First-principles data

Formula & Space group & Method & Result \\
\hline
LiBiZnF6 & P-31c, #163 & DFT-r2SCAN & atomic volume 12.8 Å3/atom \\
Ba3ZnSn3 & C2/m & DFT-r2SCAN & average net Bader charge per Ba atom 1.19 e; average net Bader charge per Zn atom -0.23 e; average net Bader charge per Sn atom -1.11 e \\
Hf2Zr3TiN6 & C2/m, #12 & DFT-r2SCAN & calculated band gap 0.00 eV \\
SrZn5 & Cmcm, #63 & DFT-r2SCAN & mean atoms-in-molecules (AIM) basin volume for Sr 20.3 Å3; mean atoms-in-molecules (AIM) basin volume for Zn 18.4 Å3 \\
Ca2YHfAs4 & P2/m, #10 & DFT-r2SCAN & volume-normalized absorption cross section of a small nanosphere in water (400–700 nm) 20 μm²/μm³; volume-normalized absorption cross section of a small nanosphere in water (700–1350 nm) 8.3 μm²/μm³ \\
CaBiO3 & R3, #146 & DFT-r2SCAN & me* (DOS) 15 m_e; 300 K effective density of conduction-band states NC 1.5e+21 cm⁻³; gap to the next-higher conduction band 2.07 eV; effective mass of a hole (m*h) 2.6 m_e; valence-band density-of-states effective mass 7.3 m_e; Nv at 300 K 4.9e+20 cm⁻³ \\
Sr3Si2P4 & C2/c, #15 & r2SCAN+rVV10 & Pugh's ratio B/G 1.48; vl 5.57 km/s; speed of sound (transverse waves) 3.32 km/s; average sound velocity 3.68 km/s; Debye temperature 375 K; theoretical minimum κL 0.80 W m⁻¹ K⁻¹ \\
MgMoPt2 & P4/mmm, #123 & DFT-r2SCAN & reflectance at 450 nm 57 %; reflectance at 550 nm 58 %; reflectance at 633 nm 63 %; reflectance at 650 nm 63 % \\
Ti2N & P-3m1, #164 & DFT-r2SCAN & plasma energy ħω_p 3.65 eV; r.m.s. Fermi speed 2.91 ×10⁵ m/s; resistivity–mean free path product (ρλ) 11.7 ×10⁻¹⁶ Ω m²; minimum plasma frequency 3.65 eV; max. plasma freq. 3.66 eV; ρλ product along the best axis 11.6 ×10⁻¹⁶ Ω m² \\
ScNi2Ga & P63/mmc & DFT-r2SCAN & plasma energy ħω_p 4.85 eV; r.m.s. Fermi speed 4.19 ×10⁵ m/s; resistivity–mean free path product (ρλ) 9.42 ×10⁻¹⁶ Ω m²; minimum plasma frequency 3.98 eV; max. plasma freq. 5.24 eV; ρλ product along the best axis 8.18 ×10⁻¹⁶ Ω m² \\
CsPt(PO4)2 & R-3, #148 & DFT-r2SCAN & maximum ρλ over the transport axes 793 ×10⁻¹⁶ Ω m²; charge-current spin polarization Pj -94 % \\
La4Sn2C & I4/mmm, #139 & DFT-r2SCAN & volume-normalized absorption cross section of a small nanosphere in water (400–700 nm) 16 μm²/μm³; volume-normalized absorption cross section of a small nanosphere in water (700–1350 nm) 6.0 μm²/μm³ \\
Nb2VW3Mo6 & Immm, #71 & DFT-r2SCAN & interband imaginary permittivity ε″ at 3 eV 21; interband imaginary permittivity ε″ at 5 eV 22 \\
RbAg3ZrSe4 & P-43m, #215 & r2SCAN+rVV10 & atomic volume 30.8 Å3/atom \\
CmRhIr & Imma, #74 & DFT-r2SCAN & E_f -0.74 eV atom⁻¹ \\
ScPtGe & Pnma & DFT-r2SCAN & g(EF) 0.37 per eV per atom \\